Calculated properties

N at a subsurface interstitial site of Mo(100) (8 N adatoms per cell (10.1 nm⁻²), the most weakly bound one moved to its preferred site between 2.15 and 4.3 Å deep while the rest remain adsorbed) was studied in r2SCAN+rVV10 on rescaled rev-vdW-DF2 geometries (remark: the same calculation in rev-vdW-DF2 missed its lab check on pure metals), where its energy relative to N on the surface equals 2.33 eV.
Within r2SCAN+rVV10 on rescaled rev-vdW-DF2 geometries, N at a subsurface interstitial site of Cu(100) (3 N adatoms per cell (5.1 nm⁻²), the most weakly bound one moved to its preferred site between 2.15 and 4.3 Å deep while the rest remain adsorbed) (remark: the same calculation in rev-vdW-DF2 missed its lab check on pure metals; reference state: metastable, as a structure with two adatoms bonded lies lower) is found to have an energy relative to N on the surface of 1.19 eV.